Calculated properties

When tetragonal Ce2Cu2In intermetallic (P4/mbm) is calculated with DFT (r2SCAN), the average volume per atom is 23.1 Å^3/atom.
When triclinic Rb2SnTeO6 (P-1) is calculated with DFT (r2SCAN), the average volume per atom is 16.8 Å^3/atom.
When monoclinic ThCBr (C2/m) is calculated with r2SCAN+D4, the E_form is -1.26 eV atom⁻¹.
We ran DFT (r2SCAN) on CsSrRh4Ge4 (P4/mmm) and found that its mass per unit volume is 6.92 g/cm³, its cohesive energy per atom is 4.65 eV atom⁻¹ and its electronic density of states at the Fermi level N(EF) is 0.294 per eV per atom.
When rhombohedral rubidium barium hydride RbBaH3 (R-3) is calculated with r2SCAN+rVV10, the mass per unit volume is 2.94 g/cm³, the decomposition energy (negative if stable) is 120 meV/atom and the cohesive energy per atom is 2.40 eV atom⁻¹.
When Si: silicon with 3 B and 1 Ga added, and 3 Si removed, in charge state −1, structure ce05ec is calculated with PBEsol, the net change in energy since the start is -0.93 eV.
When GaInAs2 strained by +2% is calculated with golden rule with model ε(q) on k·p from HSE with spin-orbit coupling, exact exchange interpolated by composition, the log₁₀ C_eeh (direct) is -28.03 cm⁶/s.
When a solid solution of 32 mol% GaAs in GaP, Be-doped at a level of 10^19.3 cm⁻³, grown under hydrogen (10^−1 bar, 1000 °C, anion share 0.5) and thermally annealed at 550 °C is calculated with HSE (33% exact exchange) with charged-cell correction, the acceptor level above the valence band maximum is 0.0332 eV.
We ran HSE06+D3 on monoclinic HgSeSO7 (Pc) and found that its average volume per atom is 14.3 Å^3/atom.
When Li2BaPd2 (I4/mmm) is calculated with DFT (r2SCAN), the mass per unit volume is 5.64 g/cm³, the decomposition energy (negative if stable) is 26 meV/atom, the cohesive energy per atom is 3.09 eV atom⁻¹ and the electronic density of states at the Fermi level N(EF) is 0.17 per eV per atom.
We ran hybrid DFT (HSE06) on complex of yttrium and an adjacent fourfold-coordinated vacancy in HfO2 with Δμ(O) set to −4.5 eV and found that its relaxation energy for the first trapped electron is 1.24 eV and its optical ionization energy of the first trapped electron is 3.54 eV.
When BaLa2Cu6 (P6/mmm) is calculated with DFT (r2SCAN), the mass per unit volume is 6.70 g/cm³, the decomposition energy (negative if stable) is 26 meV/atom, the cohesive energy per atom is 3.82 eV atom⁻¹ and the electronic density of states at the Fermi level N(EF) is 0.58 per eV per atom.